DFT results

Compound  Symmetry  System  Theory  Remark  Highest Γ-point phonon frequency [cm⁻¹]
monoclinic Cu<sub>6</sub>S<sub>2</sub>HCl  C2, No. 5  -  PET-OMat-S (machine-learned potential)  without LO-TO splitting  1225
BiSbSe3  -  sheet  PBEsol  without LO-TO splitting  201